First-principles data

At the DFT-r2SCAN level, a neutral aluminum antisite on the tantalum site (Al_Ta) in Ta₂Ru₅Al₃ [P-1] (30 atoms per supercell) shows an average nearest-neighbor outward relaxation at the defect site of -0.021 Å and a greatest distance moved by any host atom of 0.040 Å.
At the DFT-r2SCAN level, a neutral cadmium antisite on the magnesium site (Cd_Mg) (site 1 of 3) in Mg₃CdZn₃O₇ [Cm] (28 atoms per supercell) shows an average nearest-neighbor outward relaxation at the defect site of 0.192 Å and a greatest distance moved by any host atom of 0.216 Å.
According to DFT-r2SCAN, a neutral nitrogen vacancy (V_N) (next to 2 Mo and 4 Zr) in Zr₃MoC₂N₂ [P1] (32 atoms per supercell) has an average nearest-neighbor outward relaxation at the defect site of 0.074 Å and a greatest distance moved by any host atom of 0.139 Å.
At the DFT-r2SCAN level, a neutral nitrogen vacancy (V_N) in GaAlNP [P3m1] (36 atoms per supercell) shows an average nearest-neighbor outward relaxation at the defect site of 0.032 Å and a greatest distance moved by any host atom of 0.435 Å.
According to DFT-r2SCAN, a neutral tin vacancy (V_Sn) in CoPt₆Sn [P4/mmm] (32 atoms per supercell) has an average nearest-neighbor outward relaxation at the defect site of -0.050 Å and a greatest distance moved by any host atom of 0.092 Å.
At the DFT-r2SCAN level, a neutral phosphorus vacancy (V_P) (4-fold site) in Y₂MnNi₄P₃ [P-4m2] (40 atoms per supercell) shows an average nearest-neighbor outward relaxation at the defect site of 0.274 Å and a greatest distance moved by any host atom of 0.279 Å.
At the DFT-r2SCAN level, a neutral selenium vacancy (V_Se) (5-fold site) in Ca₆YSe₈ [Fm-3m] (30 atoms per supercell) shows an average nearest-neighbor outward relaxation at the defect site of 0.210 Å and a greatest distance moved by any host atom of 0.335 Å.
According to DFT-r2SCAN, a neutral oxygen vacancy (V_O) in AcCoOsO₆ [P312] (27 atoms per supercell) (remark: doubtful) has an average nearest-neighbor outward relaxation at the defect site of -0.016 Å and a greatest distance moved by any host atom of 0.437 Å.
At the DFT-r2SCAN level, a neutral aluminum vacancy (V_Al) (site 4 of 4) in LaSc₃Al₈ [Cm] (36 atoms per supercell) shows an average nearest-neighbor outward relaxation at the defect site of 0.003 Å and a greatest distance moved by any host atom of 0.144 Å.
According to r²SCAN+D3(BJ), a neutral tellurium vacancy (V_Te) (next to 3 W) in ordered W₀.₇₅Mo₀.₂₅S₁.₅Te₀.₅ [P3m1] (36 atoms per supercell) has an average nearest-neighbor outward relaxation at the defect site of -0.090 Å and a greatest distance moved by any host atom of 0.109 Å.
According to DFT-HSE06, a neutral Te-on-Cd antisite in BeCdZnTe3 [P3m1] (24-atom cell) has an average nearest-neighbor outward relaxation at the defect site of 0.114 Å and a greatest distance moved by any host atom of 0.460 Å.
At the DFT-r2SCAN level, a neutral Nb vacancy (16-fold site) in Be3Nb [R-3m] (48-atom cell) shows an average nearest-neighbor outward relaxation at the defect site of 0.006 Å and a greatest distance moved by any host atom of 0.146 Å.
At the DFT-r2SCAN level, a neutral ruthenium vacancy (V_Ru) (8-fold site) in Hf₃Ru₄Al [R-3m] (32 atoms per supercell) shows an average nearest-neighbor outward relaxation at the defect site of -0.024 Å and a greatest distance moved by any host atom of 0.145 Å.
At the DFT-r2SCAN level, a neutral tin vacancy (V_Sn) (site 2 of 2) in GeSiCSn [Pm] (32 atoms per supercell) (remark: doubtful: the result may have an error that comes from the set-up or the analysis) shows an average nearest-neighbor outward relaxation at the defect site of 0.278 Å.
According to DFT-r2SCAN, a neutral Cr-on-In antisite (6-fold site) in CrIn2Se4 [Imma] (28-atom cell) has an average nearest-neighbor outward relaxation at the defect site of -0.138 Å and a greatest distance moved by any host atom of 0.154 Å.
At the DFT-r2SCAN level, a neutral germanium vacancy (V_Ge) in Co₃Ga₃Ge [R-3m] (28 atoms per supercell) shows an average nearest-neighbor outward relaxation at the defect site of 0.082 Å and a greatest distance moved by any host atom of 0.143 Å.